DFT results

1. Hf$_{4}$CN$_{3}$ [Pm$\bar{3}$m]: r²SCAN nearest neighbours (Hf–C) 2.28 Å, nearest neighbours (Hf–N) 2.28 Å